Within r2SCAN, trigonal hafnium niobium carbide (Hf3Nb3C4) (P3m1) (at 7.5 gigapascals) is found to have a density of states within about 0.2 eV of the Fermi level of 0.426 states/eV per atom. Within r2SCAN+D3(BJ), tetragonal KIn2CSb (P4mm) (remark: doubtful) is found to have a density of states within about 0.2 eV of the Fermi level of 0.269 states/eV per atom. D022 TaAl3 (I4/mmm) (+2% uniaxial strain along [110]) was studied in rev-vdW-DF2, where its density of states within about 0.2 eV of the Fermi level equals 0.157 states/eV per atom and its mean Fermi velocity equals 3.377 10⁵ m/s. Within LDA, monoclinic SnPtS2Te2 (P2/m) is found to have a density of states within about 0.2 eV of the Fermi level of 0.246 states/eV per atom. Within LAK, cubic vanadium iron cobalt germanide (VFeCoGe) (F-43m) (uniaxial strain ∥ [111]: -2.25%, transverse dimensions constant) is found to have a density of states within about 0.2 eV of the Fermi level of 0.225 states/eV per atom, a mean Fermi velocity of 2.015 10⁵ m/s, a spin polarisation near the Fermi level of 62.90 % and a largest spin moment on one atom of 1.396 μB. cubic ErGa3 intermetallic (Pm-3m) (at 10 gigapascals) was studied in r2SCAN, where its density of states within about 0.2 eV of the Fermi level equals 1.851 states/eV per atom, its mean Fermi velocity equals 1.602 10⁵ m/s, its spin polarisation near the Fermi level equals -85.58 % and its largest spin moment on one atom equals 2.688 μB. hexagonal molybdenum rhenium sulfide (MoReS4) (P-6m2) (same cell size and shape as MoReSe4) was studied in LDA (VWN), where its density of states within about 0.2 eV of the Fermi level equals 0.474 states/eV per atom. monoclinic ordered NiSn0.75Si0.25 (Pm) was studied in rSCAN, where its density of states within about 0.2 eV of the Fermi level equals 0.303 states/eV per atom. Within PBEsol, TiZrN2 (P-6m2) is found to have a density of states within about 0.2 eV of the Fermi level of 0.276 states/eV per atom and a mean Fermi velocity of 5.034 10⁵ m/s. Within revPBE, tetragonal LaYAu2Bi4 intermetallic (P4mm) (uniaxial strain ε = -2% along [100]) is found to have a density of states within about 0.2 eV of the Fermi level of 0.375 states/eV per atom. RhAg (Cmmm) was studied in PBEsol, where its density of states within about 0.2 eV of the Fermi level equals 1.326 states/eV per atom and its mean Fermi velocity equals 3.459 10⁵ m/s. Within PBE, ZrSnSe4 (P-4m2) (at 2 GPa) is found to have a density of states within about 0.2 eV of the Fermi level of 0.202 states/eV per atom. Ge2Ga2Te5 (R3m) (-0.75% biaxial strain in the (0001) plane) was studied in LDA (remark: doubtful), where its density of states within about 0.2 eV of the Fermi level equals 0.275 states/eV per atom. Within PBEsol, tetragonal LaPdRuSn2 intermetallic (I-4m2) (uniaxial strain ε = -0.8% along [001]) is found to have a density of states within about 0.2 eV of the Fermi level of 0.673 states/eV per atom, an energy relative to the unstrained cell of 0.398 meV/atom and a uniaxial stress, positive in tension of -0.594 GPa. Within PBEsol, monoclinic ordered Hf0.5Ti0.5N (C2/m) (+4.5% (100) biaxial strain) is found to have a density of states within about 0.2 eV of the Fermi level of 0.412 states/eV per atom, an energy relative to the unstrained cell of 62.70 meV/atom and a mean in-plane stress, positive in tension of 20.68 GPa. cubic LiPdGa2 intermetallic (Fm-3m) (same cell size and shape as LiPdAl2) was studied in LAK, where its density of states within about 0.2 eV of the Fermi level equals 0.214 states/eV per atom and its mean Fermi velocity equals 11.06 10⁵ m/s. orthorhombic MoGeSi (Cmmm) was studied in optB88-vdW, where its density of states within about 0.2 eV of the Fermi level equals 0.149 states/eV per atom. fluorite-type CoSi2 (Fm-3m) (+3% biaxial strain in the (001) plane, other dimensions held) was studied in PBEsol, where its density of states within about 0.2 eV of the Fermi level equals 0.372 states/eV per atom, its mean Fermi velocity equals 7.002 10⁵ m/s, its energy relative to the unstrained cell equals 27.11 meV/atom and its mean in-plane stress, positive in tension equals 10.91 GPa. Within PBE+rVV10L, cubic ruthenium germanide (Ru3Ge) (Pm-3m) (same cell size and shape as Fe3Ge) is found to have a density of states within about 0.2 eV of the Fermi level of 1.369 states/eV per atom and a mean Fermi velocity of 3.119 10⁵ m/s. Within PBEsol, hexagonal barium strontium vanadium sulfide (BaSrV2S6) (P-6m2) is found to have a density of states within about 0.2 eV of the Fermi level of 0.708 states/eV per atom, a spin polarisation near the Fermi level of 80.24 % and a largest spin moment on one atom of 0.767 μB. simple cubic Sb was studied in BLYP, where its density of states within about 0.2 eV of the Fermi level equals 0.566 states/eV per atom and its mean Fermi velocity equals 14.64 10⁵ m/s. Within LDA, hexagonal titanium palladium germanide (TiPdGe) (P-62m) (same cell size and shape as TiCoGe) is found to have a density of states within about 0.2 eV of the Fermi level of 0.575 states/eV per atom. Within AM05, tetragonal Ni2CuZn3 intermetallic (P4/mmm) is found to have a density of states within about 0.2 eV of the Fermi level of 0.352 states/eV per atom. Within PBEsol+SOC, delta′-NbN (P63/mmc) (+3% biaxial strain in the (0001) plane, other dimensions held) is found to have a density of states within about 0.2 eV of the Fermi level of 0.246 states/eV per atom and a mean Fermi velocity of 4.357 10⁵ m/s.